DFT results

LiMnC (F-43m) | r2SCAN meta-GGA | maximum atomic magnetic moment μ_max: 3.11 μ_B | saturation magnetisation μ_0M_s: 0.00 T | absolute value of the spin polarization at E_F: 0.0 % | energy by which FM order is favored over the best competing order: -35 meV per magnetic atom